First-principles data

| formula | case | functional | remark | activation energy from the adsorbed state [eV] | E$_{TS}$ − E$_{separated}$ reactants [eV] | transition-state energy relative to the adsorbed products [eV] | largest cumulative energy rise from any state to a later one on the reaction and desorption pathway [eV] |
|---|---|---|---|---|---|---|---|
| trimethylsilylated α-cristobalite SiO$_2$(101) with 2.4 OSiMe3 and 2.4 OH per nm² | etch step (*O)Si(CH3)3 + HF(g) + NH3(g) → *OH + NH3(g) + SiF(CH3)3(g) (HF breaking the last Si-O back bond, with NH3 as the proton's relay), surface unit cell of 1.63 nm² | r2SCAN+rVV10 | this method missed its lab check on barriers | 1.12 | -0.44 | 1.04 | 1.16 |